Computed values

crystal; space group; system; theory; remark; result
Ge3N4; P31c; neutral N interstitial, 28-atom cell; RPBE; -; "total spin moment m_s of the cell 1 μ_B; largest on-site spin moment 0.521 μ_B"
CaSbAsO6; No. 149; Cu_i⁰, 27-atom supercell, referenced to the pure elements; RPBE; doubtful: it includes the strain energy of another functional's geometry; E_form 3.82 eV